non-crystalline In-Ga oxide of metal composition In:Ga = 1:5, In atom (neighbours O at 2.00, 2.08, 2.08, 2.09 and 2.64 Å; nearest metal Ga at 3.10 Å; 6.16 Å from the defect) at an O vacancy (charge +1; the missing O was bonded to 3 Ga; nearest metals Ga at 1.7 Å, Ga at 2.7 Å, Ga at 2.7 Å, Ga at 3.2 Å and Ga at 3.3 Å)
functional: LAK on r²SCAN geometries
remark: a learned potential made the glass; this form is never the stable one in HSE06
s-projected atomic spin population (PAW sphere): 0.001 electrons
p-orbital spin population in the atom's PAW sphere: 0.000 electrons
d-projected spin population within the atomic PAW sphere: 0.000 electrons

non-crystalline InGaZnO<sub>4</sub> formed by cooling at 270 kelvin per picosecond, Zn atom (neighbours O at 1.96, 2.02, 2.08 and 2.10 Å; H at 1.97 Å; nearest metal Ga at 3.26 Å; 1.97 Å from the defect) at interstitial H (charge 0; as H on metal; nearest metals Zn at 1.8 Å, Zn at 2.0 Å, In at 2.3 Å, Ga at 2.7 Å and Ga at 3.1 Å)
functional: r²SCAN
remark: a learned potential made the glass; this form is never the stable one in HSE06
s-projected atomic spin population (PAW sphere): -0.003 electrons
p-orbital spin population in the atom's PAW sphere: 0.000 electrons
d-projected spin population within the atomic PAW sphere: 0.027 electrons

amorphous In-Ga-Zn-O (In:Ga:Zn = 2:1:3), In atom (neighbours O at 2.11, 2.12, 2.15, 2.21, 2.25 and 2.39 Å; nearest metal Zn at 2.93 Å; 5.15 Å from the defect) at an O vacancy (charge +1; the missing O was bonded to 1 In, 1 Ga and 2 Zn; nearest metals Ga at 1.8 Å, Zn at 2.2 Å, Zn at 2.3 Å, In at 2.5 Å and Zn at 3.5 Å)
functional: LAK on r²SCAN geometries
remark: a learned potential made the glass; this form is never the stable one in HSE06
s-projected atomic spin population (PAW sphere): 0.001 electrons
p-orbital spin population in the atom's PAW sphere: 0.001 electrons
d-projected spin population within the atomic PAW sphere: 0.001 electrons

amorphous In-Ga oxide (In:Ga = 2:1), In atom (neighbours O at 2.12, 2.12, 2.13, 2.21 and 2.21 Å; nearest metal In at 3.15 Å; 2.12 Å from the defect) at an O vacancy (charge +1; the missing O was bonded to 2 In and 1 Ga; nearest metals In at 1.8 Å, In at 2.1 Å, Ga at 2.6 Å, Ga at 3.2 Å and Ga at 3.4 Å)
functional: r²SCAN
remark: a learned potential made the glass; this form is never the stable one in HSE06
s-projected atomic spin population (PAW sphere): 0.014 electrons
p-orbital spin population in the atom's PAW sphere: 0.023 electrons
d-projected spin population within the atomic PAW sphere: 0.011 electrons

amorphous In-Ga-Zn-O (In:Ga:Zn = 1:3:6), Zn atom (neighbours O at 1.89 and 1.90 Å; H at 1.73 Å; nearest metal Zn at 2.83 Å; 1.73 Å from the defect) with the most spin in its sphere at an O vacancy holding one H (charge 0; as H on metal; the missing O was bonded to 1 Ga and 3 Zn; nearest metals Zn at 1.8 Å, Ga at 1.9 Å, Zn at 2.2 Å, Zn at 2.7 Å and Zn at 3.5 Å)
functional: r²SCAN
remark: a learned potential made the glass; it may ionize in a larger cell; this form is never the stable one in HSE06
s-projected atomic spin population (PAW sphere): 0.057 electrons
p-orbital spin population in the atom's PAW sphere: 0.059 electrons
d-projected spin population within the atomic PAW sphere: 0.002 electrons

amorphous In-Ga-Zn-O (In:Ga:Zn = 5:1:6), In atom (neighbours O at 2.08, 2.10, 2.18 and 2.35 Å; H at 1.78 Å; nearest metal Zn at 3.07 Å; 1.78 Å from the defect) at an O vacancy holding one H (charge 0; as H on metal; the missing O was bonded to 2 In and 2 Zn; nearest metals In at 2.0 Å, Zn at 2.0 Å, In at 2.2 Å, Zn at 2.7 Å and Ga at 3.6 Å)
functional: HSE06 on r²SCAN geometries
remark: a learned potential made the glass; this form is never the stable one in HSE06
s-projected atomic spin population (PAW sphere): -0.003 electrons
p-orbital spin population in the atom's PAW sphere: 0.006 electrons
d-projected spin population within the atomic PAW sphere: 0.007 electrons

non-crystalline Ga-Zn oxide of metal composition Ga:Zn = 2:1, Ga atom (neighbours O at 1.86, 1.89 and 1.91 Å; nearest metal Zn at 2.80 Å; 2.72 Å from the defect) with the most spin in its sphere at an O vacancy holding one H (charge 0; as H on metal; the missing O was bonded to 2 Ga and 1 Zn; nearest metals Zn at 1.9 Å, Ga at 2.0 Å, Ga at 2.5 Å, Ga at 2.7 Å and Ga at 3.2 Å)
functional: HSE06 on r²SCAN geometries
remark: a learned potential made the glass; this form is never the stable one in HSE06
s-projected atomic spin population (PAW sphere): 0.168 electrons
p-orbital spin population in the atom's PAW sphere: 0.111 electrons
d-projected spin population within the atomic PAW sphere: 0.010 electrons

amorphous Ga2O3, Ga atom (neighbours O at 1.78, 1.79 and 1.94 Å; nearest metal Ga at 2.70 Å; 1.83 Å from the defect) with the most spin in its sphere at an O vacancy holding one H (charge 0; as H on metal; the missing O was bonded to 3 Ga; nearest metals Ga at 1.1 Å, Ga at 1.8 Å, Ga at 3.0 Å, Ga at 3.5 Å and Ga at 3.7 Å)
functional: HSE06 on r²SCAN geometries
remark: a learned potential made the glass; this form is never the stable one in HSE06
s-projected atomic spin population (PAW sphere): 0.055 electrons
p-orbital spin population in the atom's PAW sphere: 0.089 electrons
d-projected spin population within the atomic PAW sphere: 0.022 electrons

non-crystalline In-Ga oxide of metal composition In:Ga = 1:2, Ga atom (neighbours O at 1.83, 1.91, 1.99, 2.02 and 2.11 Å; nearest metal Ga at 2.98 Å; 2.09 Å from the defect) at an O vacancy (charge +1; the missing O was bonded to 1 In and 3 Ga; nearest metals In at 2.0 Å, Ga at 2.1 Å, Ga at 2.2 Å, Ga at 2.4 Å and Ga at 3.1 Å)
functional: r²SCAN
remark: a learned potential made the glass; this form is never the stable one in HSE06
s-projected atomic spin population (PAW sphere): 0.010 electrons
p-orbital spin population in the atom's PAW sphere: 0.009 electrons
d-projected spin population within the atomic PAW sphere: 0.002 electrons

amorphous In-Ga-Zn oxide (In:Ga:Zn = 2:3:1), In atom (neighbours O at 2.06, 2.08, 2.10 and 2.16 Å; nearest metal Ga at 3.19 Å; 4.06 Å from the defect) at an O vacancy (charge +1; the missing O was bonded to 1 In, 1 Ga and 1 Zn; nearest metals Ga at 1.7 Å, Zn at 2.0 Å, In at 2.1 Å, In at 3.2 Å and Zn at 3.5 Å)
functional: r²SCAN
remark: a learned potential made the glass; this form is never the stable one in HSE06
s-projected atomic spin population (PAW sphere): 0.008 electrons
p-orbital spin population in the atom's PAW sphere: 0.003 electrons
d-projected spin population within the atomic PAW sphere: 0.000 electrons

amorphous In-Ga-Zn oxide (In:Ga:Zn = 1:1:2), O atom (neighbours Zn at 1.87 Å (which has 4 O), In at 2.12 Å (5 O), In at 2.15 Å (6 O), Zn at 2.23 Å (5 O); 2.39 Å from the defect) at interstitial H (charge 0; as H on metal; nearest metals Zn at 1.8 Å, Ga at 2.7 Å, Zn at 2.9 Å, In at 2.9 Å and In at 3.2 Å)
functional: r²SCAN
remark: a learned potential made the glass; the structure isn't a minimum in HSE06; this form is never the stable one in HSE06
s-projected atomic spin population (PAW sphere): 0.006 electrons
p-orbital spin population in the atom's PAW sphere: 0.068 electrons

amorphous In-Ga-Zn oxide (In:Ga:Zn = 1:2:1), H atom (neighbours Zn at 1.60 Å (which has 4 O); nearest O at 2.30 and 2.45 Å) at interstitial H (charge 0; as H on metal; nearest metals Zn at 1.6 Å, Ga at 2.6 Å, Zn at 3.2 Å, Ga at 3.4 Å and In at 3.4 Å)
functional: HSE06 on r²SCAN geometries
remark: a learned potential made the glass; the structure isn't a minimum in HSE06; this form is never the stable one in HSE06
s-projected atomic spin population (PAW sphere): 0.224 electrons

non-crystalline In-Zn oxide of metal composition In:Zn = 5:1, In atom (neighbours O at 2.01, 2.07 and 2.17 Å; nearest metal Zn at 3.36 Å; 1.79 Å from the defect) with the most spin in its sphere at an O vacancy (charge +1; the missing O was bonded to 3 In; nearest metals In at 1.8 Å, In at 2.0 Å, In at 2.2 Å, In at 3.6 Å and In at 3.6 Å)
functional: r²SCAN
remark: a learned potential made the glass; this form is never the stable one in HSE06
s-projected atomic spin population (PAW sphere): 0.084 electrons
p-orbital spin population in the atom's PAW sphere: 0.082 electrons
d-projected spin population within the atomic PAW sphere: 0.003 electrons

non-crystalline Ga-Zn oxide of metal composition Ga:Zn = 1:2, Zn atom (neighbours O at 1.91, 1.98, 2.00 and 2.04 Å; nearest metal Zn at 2.73 Å; 3.41 Å from the defect) at interstitial H (charge 0; as H on metal; nearest metals Zn at 1.7 Å, Ga at 1.9 Å, Ga at 2.7 Å, Zn at 2.9 Å and Ga at 2.9 Å)
functional: LAK on r²SCAN geometries
remark: a learned potential made the glass; the structure isn't a minimum in HSE06; this form is never the stable one in HSE06
s-projected atomic spin population (PAW sphere): -0.002 electrons
p-orbital spin population in the atom's PAW sphere: -0.001 electrons
d-projected spin population within the atomic PAW sphere: 0.005 electrons

non-crystalline Ga-Zn oxide of metal composition Ga:Zn = 5:1, O atom (neighbours Ga at 1.87 Å (which has 3 O), Ga at 1.88 Å (5 O), Ga at 1.95 Å (5 O); 2.82 Å from the defect) at an O vacancy holding one H (charge 0; as H on metal; the missing O was bonded to 3 Ga; nearest metals Ga at 1.7 Å, Ga at 1.8 Å, Ga at 2.0 Å, Ga at 3.2 Å and Ga at 3.5 Å)
functional: LAK on r²SCAN geometries
remark: a learned potential made the glass; this form is never the stable one in HSE06
s-projected atomic spin population (PAW sphere): 0.008 electrons
p-orbital spin population in the atom's PAW sphere: 0.040 electrons

amorphous In-Ga-Zn oxide (In:Ga:Zn = 4:1:1), O atom (neighbours Ga at 1.88 Å (which has 5 O), In at 2.09 Å (4 O), In at 2.11 Å (6 O); 3.06 Å from the defect) at an O vacancy (charge +1; the missing O was bonded to 3 In and 1 Zn; nearest metals In at 2.2 Å, In at 2.3 Å, Zn at 2.6 Å, In at 2.6 Å and Ga at 3.3 Å)
functional: LAK on r²SCAN geometries
remark: a learned potential made the glass; it may ionize in a larger cell; this form is never the stable one in HSE06
s-projected atomic spin population (PAW sphere): 0.006 electrons
p-orbital spin population in the atom's PAW sphere: 0.039 electrons

amorphous In-Ga-Zn-O (In:Ga:Zn = 2:1:1), In atom (neighbours O at 2.06, 2.07, 2.09, 2.15 and 2.19 Å; nearest metal In at 3.08 Å; 4.14 Å from the defect) at an O vacancy holding one H (charge 0; as H on metal; the missing O was bonded to 1 In, 1 Ga and 1 Zn; nearest metals Zn at 2.0 Å, Ga at 2.2 Å, In at 2.2 Å, Ga at 3.0 Å and Zn at 3.5 Å)
functional: LAK on r²SCAN geometries
remark: a learned potential made the glass; the structure isn't a minimum in HSE06; it may ionize in a larger cell; this form is never the stable one in HSE06
s-projected atomic spin population (PAW sphere): 0.003 electrons
p-orbital spin population in the atom's PAW sphere: 0.002 electrons
d-projected spin population within the atomic PAW sphere: 0.001 electrons

amorphous In-Ga-Zn-O (In:Ga:Zn = 3:1:2), Zn atom (neighbours O at 2.02, 2.06, 2.09, 2.17 and 2.19 Å; H at 1.92 Å; nearest metal Ga at 2.84 Å; 1.92 Å from the defect) at interstitial H (charge 0; as H on metal; nearest metals Zn at 1.9 Å, In at 2.0 Å, Ga at 2.6 Å, In at 2.9 Å and Zn at 3.0 Å)
functional: r²SCAN
remark: a learned potential made the glass; the structure isn't a minimum in HSE06; this form is never the stable one in HSE06
s-projected atomic spin population (PAW sphere): -0.008 electrons
p-orbital spin population in the atom's PAW sphere: -0.005 electrons
d-projected spin population within the atomic PAW sphere: 0.055 electrons

amorphous In-Ga-Zn-O (In:Ga:Zn = 1:3:2), In atom (neighbours O at 2.00, 2.05, 2.06 and 2.07 Å; nearest metal Zn at 2.79 Å; 4.63 Å from the defect) at an O vacancy (charge +1; the missing O was bonded to 2 In and 2 Zn; nearest metals In at 2.0 Å, Zn at 2.1 Å, Zn at 2.3 Å, In at 2.8 Å and Zn at 3.2 Å)
functional: HSE06 on r²SCAN geometries
remark: a learned potential made the glass; this form is never the stable one in HSE06
s-projected atomic spin population (PAW sphere): 0.002 electrons
p-orbital spin population in the atom's PAW sphere: 0.001 electrons
d-projected spin population within the atomic PAW sphere: 0.000 electrons

non-crystalline Ga-Zn oxide of metal composition Ga:Zn = 1:1, Zn atom (neighbours O at 1.88, 1.94 and 1.94 Å; nearest metal Ga at 2.80 Å; 2.35 Å from the defect) at an O vacancy holding one H (charge 0; as H on metal; the missing O was bonded to 1 Ga and 3 Zn; nearest metals Zn at 1.7 Å, Zn at 2.0 Å, Ga at 2.2 Å, Zn at 2.3 Å and Ga at 3.3 Å)
functional: r²SCAN
remark: a learned potential made the glass; this form is never the stable one in HSE06
s-projected atomic spin population (PAW sphere): 0.009 electrons
p-orbital spin population in the atom's PAW sphere: 0.019 electrons
d-projected spin population within the atomic PAW sphere: 0.023 electrons

amorphous In-Ga-Zn-O (In:Ga:Zn = 3:2:1), Ga atom (neighbours O at 1.85, 1.86 and 1.86 Å; nearest metal In at 2.89 Å; 1.96 Å from the defect) with the most spin in its sphere at an O vacancy holding one H (charge 0; as H on metal; the missing O was bonded to 1 In, 2 Ga and 1 Zn; nearest metals In at 1.8 Å, Ga at 2.0 Å, Zn at 2.2 Å, Ga at 2.5 Å and Ga at 3.5 Å)
functional: r²SCAN
remark: a learned potential made the glass; it may ionize in a larger cell; this form is never the stable one in HSE06
s-projected atomic spin population (PAW sphere): 0.062 electrons
p-orbital spin population in the atom's PAW sphere: 0.072 electrons
d-projected spin population within the atomic PAW sphere: 0.008 electrons

non-crystalline Ga-Zn oxide of metal composition Ga:Zn = 1:5, O atom (neighbours Ga at 1.83 Å (which has 4 O), Zn at 1.91 Å (2 O), Zn at 1.95 Å (4 O); 3.79 Å from the defect) at an O vacancy holding one H (charge 0; as H on metal; the missing O was bonded to 4 Zn; nearest metals Zn at 1.7 Å, Zn at 2.1 Å, Zn at 2.2 Å, Zn at 2.7 Å and Ga at 3.2 Å)
functional: HSE06 on r²SCAN geometries
remark: a learned potential made the glass; it may ionize in a larger cell; this form is never the stable one in HSE06
s-projected atomic spin population (PAW sphere): 0.008 electrons
p-orbital spin population in the atom's PAW sphere: 0.026 electrons

non-crystalline In-Zn oxide of metal composition In:Zn = 1:1, Zn atom (neighbours O at 1.96, 1.98, 1.98 and 2.04 Å; H at 1.71 Å; nearest metal Zn at 2.71 Å; 1.71 Å from the defect) at interstitial H (charge 0; as H on metal; nearest metals Zn at 1.7 Å, In at 2.1 Å, Zn at 2.4 Å, Zn at 2.9 Å and In at 3.0 Å)
functional: r²SCAN
remark: a learned potential made the glass; the structure isn't a minimum in HSE06; this form is never the stable one in HSE06
s-projected atomic spin population (PAW sphere): -0.012 electrons
p-orbital spin population in the atom's PAW sphere: -0.005 electrons
d-projected spin population within the atomic PAW sphere: 0.086 electrons

amorphous In-Ga-Zn-O (In:Ga:Zn = 2:1:2), Zn atom (neighbours O at 1.95, 1.97 and 2.04 Å; nearest metal Zn at 2.82 Å; 1.81 Å from the defect) with the most spin in its sphere at an O vacancy (charge +1; the missing O was bonded to 2 In and 2 Zn; nearest metals Zn at 1.8 Å, Zn at 1.9 Å, In at 2.2 Å, In at 2.6 Å and Ga at 3.3 Å)
functional: LAK on r²SCAN geometries
remark: a learned potential made the glass; it may ionize in a larger cell; this form is never the stable one in HSE06
s-projected atomic spin population (PAW sphere): 0.051 electrons
p-orbital spin population in the atom's PAW sphere: 0.049 electrons
d-projected spin population within the atomic PAW sphere: 0.007 electrons

amorphous In-Ga-Zn-O (In:Ga:Zn = 3:1:1), H atom (neighbours Zn at 1.70 Å (which has 4 O), Zn at 2.04 Å (4 O); nearest O at 2.28 and 2.31 Å) with the most spin in its sphere at interstitial H (charge 0; as H on metal; nearest metals Zn at 1.7 Å, Zn at 2.0 Å, In at 2.9 Å, In at 3.0 Å and In at 3.2 Å)
functional: LAK on r²SCAN geometries
remark: a learned potential made the glass; the structure isn't a minimum in HSE06; this form is never the stable one in HSE06
s-projected atomic spin population (PAW sphere): 0.243 electrons

non-crystalline In-Zn oxide of metal composition In:Zn = 1:2, Zn atom (neighbours O at 1.96, 2.01 and 2.06 Å; nearest metal Zn at 2.63 Å; 1.77 Å from the defect) with the most spin in its sphere at an O vacancy (charge +1; the missing O was bonded to 3 Zn; nearest metals Zn at 1.7 Å, Zn at 1.8 Å, Zn at 2.1 Å, Zn at 2.9 Å and Zn at 3.2 Å)
functional: r²SCAN
remark: a learned potential made the glass; it may ionize in a larger cell; this form is never the stable one in HSE06
s-projected atomic spin population (PAW sphere): 0.063 electrons
p-orbital spin population in the atom's PAW sphere: 0.052 electrons
d-projected spin population within the atomic PAW sphere: 0.008 electrons